Computed values

r²SCAN with HSE06 band edges predicts that a Pt substitutional on Al (Pt_Al) in InAlP2 (P-4m2) has an E_ZPL (electron capture, initial charge 0) of 1.26 eV, a relaxation energy E_rel (electron capture, initial charge 0) of 0.21 eV, a ⟨ħω⟩ (e⁻ capture, initial q = 0) of 32 meV, a Huang–Rhys factor (lower bound) for electron capture in the 0 charge state of 6.5, a classical CC-diagram barrier to nonradiative electron trapping by a defect of charge 0 of 1.33 eV and a full width at half maximum of the emission band at 300 K for electron capture at charge 0 of 0.26 eV.

DD-RSH-CAM gives interstitial Fe in Pb2ZrTiO6 (R3m) (remark: a lower state may be missing; this method missed its lab check on levels) a 0–0 transition energy for hole capture starting from charge state +2 of 2.36 eV, an E_rel (h⁺ capture at q = +2) of 0.89 eV, a ⟨ħω⟩ (h⁺ capture, initial q = +2) of 64 meV, a lower bound to the Huang-Rhys S factor for hole capture at a centre in charge state +2 of 13.9, a crossing-point barrier for nonradiative multiphonon hole capture by the center in charge state +2 of 0.61 eV and a vertical emission energy for radiative hole capture by the +2 state of 1.47 eV.

DFT-HSE06 predicts that Ag on In's site in InAl3P4 (P-43m) (an ordered alloy) has an E_ZPL (electron capture, initial charge -1) of 1.18 eV, a relaxation energy E_rel (electron capture, initial charge -1) of 0.20 eV, a ⟨ħω⟩ (e⁻ capture, initial q = -1) of 37 meV, a Huang–Rhys factor (lower bound) for electron capture in the -1 charge state of 5.5, a classical CC-diagram barrier to nonradiative electron trapping by a defect of charge -1 of 1.19 eV and a luminescence peak if a centre of charge -1 captures an electron radiatively of 0.98 eV.

DD-RSH-CAM predicts that a Fe interstitial (Fe_i) in rutile MgF2 (remark: a lower state may be missing; the guest may have taken a host atom's site; this method missed its lab check on levels) has an E_ZPL (electron capture, initial charge +3) of 7.78 eV, a relaxation energy E_rel (electron capture, initial charge +3) of 2.31 eV, a luminescence peak if a centre of charge +3 captures an electron radiatively of 5.47 eV and a full width at half maximum of the emission band at 300 K for electron capture at charge +3 of 0.95 eV.

DD-RSH-CAM predicts that a Rh substitutional on Ge (Rh_Ge) in rutile GeO2 (P4_2/mnm) has an E_ZPL (electron capture, initial charge 0) of 2.62 eV, a relaxation energy E_rel (electron capture, initial charge 0) of 0.81 eV, a ⟨ħω⟩ (e⁻ capture, initial q = 0) of 94 meV, a Huang–Rhys factor (lower bound) for electron capture in the 0 charge state of 8.6, a classical CC-diagram barrier to nonradiative electron trapping by a defect of charge 0 of 1.01 eV and a luminescence peak if a centre of charge 0 captures an electron radiatively of 1.81 eV.

DD-RSH-CAM predicts that a Ba substitutional on Al (Ba_Al) in Al8SbAs7 (F-43m) (an ordered alloy, on the 16e site with 4 As neighbours at a mean 2.48 Å) (remark: a charge may not be stable; this method missed its lab check on levels) has an E_ZPL (electron capture, initial charge 0) of 0.98 eV, a relaxation energy E_rel (electron capture, initial charge 0) of 0.22 eV, a ⟨ħω⟩ (e⁻ capture, initial q = 0) of 27 meV, a classical CC-diagram barrier to nonradiative electron trapping by a defect of charge 0 of 0.64 eV, a luminescence peak if a centre of charge 0 captures an electron radiatively of 0.76 eV and a full width at half maximum of the emission band at 300 K for electron capture at charge 0 of 0.26 eV.

DFT-HSE06 gives an Au substitutional on Al (Au_Al) in ScAl7N8 (Cm) (an ordered alloy, on the 2a site with 4 N neighbours at a mean 1.91 Å) an E_ZPL (electron capture, initial charge -1) of 2.87 eV, a relaxation energy E_rel (electron capture, initial charge -1) of 0.58 eV, a ⟨ħω⟩ (e⁻ capture, initial q = -1) of 78 meV, a Huang–Rhys factor (lower bound) for electron capture in the -1 charge state of 7.4, a classical CC-diagram barrier to nonradiative electron trapping by a defect of charge -1 of 2.25 eV and a luminescence peak if a centre of charge -1 captures an electron radiatively of 2.29 eV.

r²SCAN with HSE06 band edges gives a Li interstitial (Li_i) in Al7BN8 (Cm) (an ordered alloy) (remark: a lower state may be missing; the carriers may be the host's own) a 0–0 transition energy for hole capture starting from charge state 0 of 3.87 eV, an E_rel (h⁺ capture at q = 0) of 1.41 eV, a ⟨ħω⟩ (h⁺ capture, initial q = 0) of 84 meV, a crossing-point barrier for nonradiative multiphonon hole capture by the center in charge state 0 of 1.07 eV and a free-to-bound emission linewidth at 300 K (hole capture in charge state 0) of 0.84 eV.

DFT-HSE06 predicts that interstitial Co in 2H-MoTe2 (P63/mmc) (remark: a lower state may be missing; this method missed its lab check on levels) has an E_ZPL (electron capture, initial charge +1) of 0.86 eV, a relaxation energy E_rel (electron capture, initial charge +1) of 0.07 eV, a luminescence peak if a centre of charge +1 captures an electron radiatively of 0.79 eV and a full width at half maximum of the emission band at 300 K for electron capture at charge +1 of 0.14 eV.

r²SCAN with HSE06 band edges + a polaron self-interaction correction gives a Ca substitutional on Ga (Ca_Ga) in corundum-type Ga2O3 (remark: this method missed its lab check on levels) an E_ZPL (electron capture, initial charge 0) of 3.39 eV, a relaxation energy E_rel (electron capture, initial charge 0) of 1.25 eV, a ⟨ħω⟩ (e⁻ capture, initial q = 0) of 67 meV, a Huang–Rhys factor (lower bound) for electron capture in the 0 charge state of 18.6, a classical CC-diagram barrier to nonradiative electron trapping by a defect of charge 0 of 0.91 eV and a full width at half maximum of the emission band at 300 K for electron capture at charge 0 of 0.74 eV.

DD-RSH-CAM predicts that an As substitutional on Ga (As_Ga) in GaAl3P4 (P-43m) (an ordered alloy) has an E_ZPL (electron capture, initial charge +2) of 1.42 eV, a relaxation energy E_rel (electron capture, initial charge +2) of 0.22 eV, a ⟨ħω⟩ (e⁻ capture, initial q = +2) of 43 meV, a Huang–Rhys factor (lower bound) for electron capture in the +2 charge state of 5.2, a classical CC-diagram barrier to nonradiative electron trapping by a defect of charge +2 of 1.60 eV and a luminescence peak if a centre of charge +2 captures an electron radiatively of 1.20 eV.

r²SCAN+rVV10 with HSE06 band edges gives an Au substitutional on Mo (Au_Mo) in 2H-MoSe2 a 0–0 transition energy for hole capture starting from charge state -1 of 0.73 eV, an E_rel (h⁺ capture at q = -1) of 0.07 eV and a free-to-bound emission linewidth at 300 K (hole capture in charge state -1) of 0.14 eV.

DFT-HSE06 gives a Pt substitutional on Mg (Pt_Mg) in MgZnO2 (Pmc2_1) (an ordered alloy) a 0–0 transition energy for hole capture starting from charge state 0 of 2.13 eV, an E_rel (h⁺ capture at q = 0) of 1.00 eV, a ⟨ħω⟩ (h⁺ capture, initial q = 0) of 51 meV, a crossing-point barrier for nonradiative multiphonon hole capture by the center in charge state 0 of 0.32 eV, a vertical emission energy for radiative hole capture by the 0 state of 1.13 eV and a free-to-bound emission linewidth at 300 K (hole capture in charge state 0) of 0.61 eV.

DFT-HSE06 predicts that an Ir substitutional on Si (Ir_Si) in hafnon (HfSiO4) has a 0–0 transition energy for hole capture starting from charge state -1 of 3.85 eV, an E_rel (h⁺ capture at q = -1) of 0.84 eV, a ⟨ħω⟩ (h⁺ capture, initial q = -1) of 84 meV, a lower bound to the Huang-Rhys S factor for hole capture at a centre in charge state -1 of 10.0, a crossing-point barrier for nonradiative multiphonon hole capture by the center in charge state -1 of 2.70 eV and a vertical emission energy for radiative hole capture by the -1 state of 3.01 eV.

DFT-HSE06 gives a Ta interstitial (Ta_i) in MgZn3Se4 (P-43m) (an ordered alloy) (remark: a lower state may be missing; this method missed its lab check on levels) a 0–0 transition energy for hole capture starting from charge state +1 of 2.08 eV, an E_rel (h⁺ capture at q = +1) of 0.69 eV, a ⟨ħω⟩ (h⁺ capture, initial q = +1) of 17 meV, a lower bound to the Huang-Rhys S factor for hole capture at a centre in charge state +1 of 40.6, a crossing-point barrier for nonradiative multiphonon hole capture by the center in charge state +1 of 0.71 eV and a vertical emission energy for radiative hole capture by the +1 state of 1.40 eV.

DD-RSH-CAM predicts that a Bi substitutional on C (Bi_C) in Si2CN4 (Aea2) (remark: this method missed its lab check on levels) has an E_ZPL (electron capture, initial charge 0) of 4.08 eV, a relaxation energy E_rel (electron capture, initial charge 0) of 0.75 eV, a ⟨ħω⟩ (e⁻ capture, initial q = 0) of 95 meV, a Huang–Rhys factor (lower bound) for electron capture in the 0 charge state of 7.9, a classical CC-diagram barrier to nonradiative electron trapping by a defect of charge 0 of 3.68 eV and a luminescence peak if a centre of charge 0 captures an electron radiatively of 3.33 eV.

DD-RSH-CAM gives a Ru substitutional on Al (Ru_Al) in InAl3As4 (P-43m) (an ordered alloy) a 0–0 transition energy for hole capture starting from charge state -1 of 1.35 eV, an E_rel (h⁺ capture at q = -1) of 0.22 eV, a ⟨ħω⟩ (h⁺ capture, initial q = -1) of 26 meV, a lower bound to the Huang-Rhys S factor for hole capture at a centre in charge state -1 of 8.6, a crossing-point barrier for nonradiative multiphonon hole capture by the center in charge state -1 of 1.44 eV and a vertical emission energy for radiative hole capture by the -1 state of 1.13 eV.

DD-RSH-CAM predicts that an In substitutional on Sn (In_Sn) in ordered inverse spinel Zn2SnO4 (P4_122) (remark: a charge may not be stable; this method missed its lab check on levels) has an E_ZPL (electron capture, initial charge 0) of 2.88 eV, a relaxation energy E_rel (electron capture, initial charge 0) of 1.52 eV, a ⟨ħω⟩ (e⁻ capture, initial q = 0) of 42 meV, a Huang–Rhys factor (lower bound) for electron capture in the 0 charge state of 36.0, a classical CC-diagram barrier to nonradiative electron trapping by a defect of charge 0 of 0.30 eV and a luminescence peak if a centre of charge 0 captures an electron radiatively of 1.36 eV.

DD-RSH-CAM predicts that Sr on Al's site in GaAl7N8 (Cm) (an ordered alloy, on the 2a site with 4 N neighbours at a mean 1.90 Å) (remark: a lower state may be missing; this method missed its lab check on levels) has an E_ZPL (electron capture, initial charge 0) of 4.00 eV, a relaxation energy E_rel (electron capture, initial charge 0) of 0.83 eV, a ⟨ħω⟩ (e⁻ capture, initial q = 0) of 69 meV, a Huang–Rhys factor (lower bound) for electron capture in the 0 charge state of 12.0, a classical CC-diagram barrier to nonradiative electron trapping by a defect of charge 0 of 3.06 eV and a luminescence peak if a centre of charge 0 captures an electron radiatively of 3.18 eV.

DD-RSH-CAM gives a Cu substitutional on Al (Cu_Al) in Al2SbAs (P-4m2) (an ordered alloy) (remark: this method missed its lab check on levels) an E_ZPL (electron capture, initial charge -1) of 0.44 eV, a relaxation energy E_rel (electron capture, initial charge -1) of 0.16 eV, a ⟨ħω⟩ (e⁻ capture, initial q = -1) of 34 meV, a Huang–Rhys factor (lower bound) for electron capture in the -1 charge state of 4.9, a classical CC-diagram barrier to nonradiative electron trapping by a defect of charge -1 of 0.11 eV and a luminescence peak if a centre of charge -1 captures an electron radiatively of 0.27 eV.

DD-RSH-CAM predicts that an As substitutional on Zn (As_Zn) in Zn4SeS3 (P-43m) (an ordered alloy) has a 0–0 transition energy for hole capture starting from charge state 0 of 2.27 eV, an E_rel (h⁺ capture at q = 0) of 0.82 eV, a ⟨ħω⟩ (h⁺ capture, initial q = 0) of 19 meV, a lower bound to the Huang-Rhys S factor for hole capture at a centre in charge state 0 of 42.3, a crossing-point barrier for nonradiative multiphonon hole capture by the center in charge state 0 of 0.64 eV and a vertical emission energy for radiative hole capture by the 0 state of 1.45 eV.

DFT-HSE06 predicts that interstitial Ag in HfZrO4 (P-1) (an ordered alloy) (remark: a lower state may be missing; the carriers may be the host's own; this method missed its lab check on levels) has an E_ZPL (electron capture, initial charge +2) of 3.89 eV, a relaxation energy E_rel (electron capture, initial charge +2) of 1.43 eV, a ⟨ħω⟩ (e⁻ capture, initial q = +2) of 60 meV, a classical CC-diagram barrier to nonradiative electron trapping by a defect of charge +2 of 1.06 eV, a luminescence peak if a centre of charge +2 captures an electron radiatively of 2.46 eV and a full width at half maximum of the emission band at 300 K for electron capture at charge +2 of 0.76 eV.

DFT-HSE06 predicts that a Bi substitutional on Ga (Bi_Ga) in cubic GaSb (remark: an unsure finite-size correction) has a 0–0 transition energy for hole capture starting from charge state 0 of 0.50 eV.

r²SCAN with HSE06 band edges predicts that Mn on B's site in BN (F-43m) (remark: this method missed its lab check on levels) has an E_ZPL (electron capture, initial charge +1) of 3.50 eV, a relaxation energy E_rel (electron capture, initial charge +1) of 0.41 eV, a ⟨ħω⟩ (e⁻ capture, initial q = +1) of 131 meV, a Huang–Rhys factor (lower bound) for electron capture in the +1 charge state of 3.1, a classical CC-diagram barrier to nonradiative electron trapping by a defect of charge +1 of 5.90 eV and a full width at half maximum of the emission band at 300 K for electron capture at charge +1 of 0.55 eV.

DFT-HSE06 predicts that a P substitutional on S (P_S) in cubic ZnS (remark: not checked against measurements) has an E_ZPL (electron capture, initial charge 0) of 2.39 eV, a relaxation energy E_rel (electron capture, initial charge 0) of 0.47 eV, a ⟨ħω⟩ (e⁻ capture, initial q = 0) of 32 meV, a Huang–Rhys factor (lower bound) for electron capture in the 0 charge state of 14.8, a classical CC-diagram barrier to nonradiative electron trapping by a defect of charge 0 of 1.98 eV and a luminescence peak if a centre of charge 0 captures an electron radiatively of 1.93 eV.

DFT-HSE06 gives K on Zn's site in MgZnSe2 (P-4m2) (an ordered alloy) (remark: a lower state may be missing; a charge may not be stable; not checked against measurements) an E_ZPL (electron capture, initial charge 0) of 2.45 eV, a relaxation energy E_rel (electron capture, initial charge 0) of 0.39 eV, a ⟨ħω⟩ (e⁻ capture, initial q = 0) of 26 meV, a Huang–Rhys factor (lower bound) for electron capture in the 0 charge state of 15.0, a classical CC-diagram barrier to nonradiative electron trapping by a defect of charge 0 of 2.70 eV and a luminescence peak if a centre of charge 0 captures an electron radiatively of 2.06 eV.

r²SCAN with HSE06 band edges gives a Fe substitutional on Li (Fe_Li) in ferroelectric LiNbO3 (remark: this method missed its lab check on levels) a 0–0 transition energy for hole capture starting from charge state +1 of 3.32 eV, an E_rel (h⁺ capture at q = +1) of 0.80 eV, a ⟨ħω⟩ (h⁺ capture, initial q = +1) of 73 meV, a lower bound to the Huang-Rhys S factor for hole capture at a centre in charge state +1 of 10.9, a crossing-point barrier for nonradiative multiphonon hole capture by the center in charge state +1 of 2.00 eV and a free-to-bound emission linewidth at 300 K (hole capture in charge state +1) of 0.60 eV.

DFT-HSE06 predicts that a Ni interstitial (Ni_i) in γ-InSe (R3m) (remark: a lower state may be missing; this method missed its lab check on levels) has a 0–0 transition energy for hole capture starting from charge state 0 of 0.70 eV, an E_rel (h⁺ capture at q = 0) of 0.24 eV, a ⟨ħω⟩ (h⁺ capture, initial q = 0) of 21 meV, a lower bound to the Huang-Rhys S factor for hole capture at a centre in charge state 0 of 11.6, a crossing-point barrier for nonradiative multiphonon hole capture by the center in charge state 0 of 0.21 eV and a vertical emission energy for radiative hole capture by the 0 state of 0.45 eV.

r²SCAN with HSE06 band edges + a polaron self-interaction correction predicts that a Ba substitutional on In (Ba_In) in InAl7N8 (Cm) (an ordered alloy) (remark: this method missed its lab check on levels) has an E_ZPL (electron capture, initial charge 0) of 2.51 eV, a relaxation energy E_rel (electron capture, initial charge 0) of 0.72 eV, a ⟨ħω⟩ (e⁻ capture, initial q = 0) of 66 meV, a Huang–Rhys factor (lower bound) for electron capture in the 0 charge state of 10.9, a classical CC-diagram barrier to nonradiative electron trapping by a defect of charge 0 of 1.11 eV and a full width at half maximum of the emission band at 300 K for electron capture at charge 0 of 0.55 eV.

r²SCAN+rVV10 with HSE06 band edges predicts that a Cl substitutional on Sb (Cl_Sb) in Al4Sb3As (P-43m) (an ordered alloy) has a 0–0 transition energy for hole capture starting from charge state +1 of 0.90 eV, an E_rel (h⁺ capture at q = +1) of 0.57 eV, a ⟨ħω⟩ (h⁺ capture, initial q = +1) of 21 meV, a lower bound to the Huang-Rhys S factor for hole capture at a centre in charge state +1 of 26.7 and a crossing-point barrier for nonradiative multiphonon hole capture by the center in charge state +1 of 0.05 eV.

DD-RSH-CAM gives a Cr interstitial (Cr_i) in wurtzite BeO (remark: a lower state may be missing; this method missed its lab check on levels) an E_ZPL (electron capture, initial charge +3) of 6.52 eV, a relaxation energy E_rel (electron capture, initial charge +3) of 1.67 eV, a ⟨ħω⟩ (e⁻ capture, initial q = +3) of 104 meV, a classical CC-diagram barrier to nonradiative electron trapping by a defect of charge +3 of 3.54 eV, a luminescence peak if a centre of charge +3 captures an electron radiatively of 4.86 eV and a full width at half maximum of the emission band at 300 K for electron capture at charge +3 of 1.00 eV.

r²SCAN with HSE06 band edges predicts that a Pd substitutional on Al (Pd_Al) in YAl3N4 (Cm) (an ordered alloy, on the 2a site with 4 N neighbours at a mean 1.95 Å) has a 0–0 transition energy for hole capture starting from charge state -1 of 1.93 eV, an E_rel (h⁺ capture at q = -1) of 0.53 eV, a ⟨ħω⟩ (h⁺ capture, initial q = -1) of 57 meV, a lower bound to the Huang-Rhys S factor for hole capture at a centre in charge state -1 of 9.3, a crossing-point barrier for nonradiative multiphonon hole capture by the center in charge state -1 of 0.92 eV and a free-to-bound emission linewidth at 300 K (hole capture in charge state -1) of 0.46 eV.